Calculated properties

When a freestanding HfO2 membrane with (-111) faces and 6 cation layers, derived from the monoclinic P21/c polymorph (2×1 surface cell, unpassivated surfaces, 2 La_Hf and 1 V_O per 87 Å² supercell, dopants in the central layers of the slab) is calculated with r²SCAN+rVV10 (remark: not checked against measurements), the solution energy (hexagonal La2O3 consumed, monoclinic HfO2 formed) is 1.243 eV per La and the abs. change in face-to-face E_vac offset (doped vs. undoped) is 0.41 eV.

We ran PBEsol on r²SCAN+rVV10 geometries on a freestanding ZrO2 membrane with (101) faces and 6 cation layers, derived from the tetragonal P42/nmc polymorph (1 La on Zr sites and 1 F on O sites per 45 Å² cell, outermost cation layer, unterminated, Miller indices referred to a 3.6 × 3.6 × 5.2 Å cell) (remark: not checked against measurements) and found that its solution energy of La taking up hexagonal La2O3 and HF and giving off monoclinic ZrO2 and H2O is -2.655 eV per La and its doping-induced change in the vacuum level difference (dopant-side surface minus opposite surface) is -0.41 eV.

We ran r²SCAN+rVV10 on a free-standing (111) film of 6 cation layers cut from polar orthorhombic (Pca21) Hf0.5Zr0.5O2 (polar axis c, Hf and Zr in alternate planes, 1×2 cell, with 2 × (OH⁻ added on the positive face and H⁺ added on the negative face), doped with 2 La for Hf and 1 O vacancy per 91 Å² cell, dopants in the outermost cation layer at the polarization's negative face) (remark: not checked against measurements; includes a lasting rearrangement of the host) and found that its solution energy (hexagonal La2O3 consumed, monoclinic HfO2 formed) is -1.059 eV per La.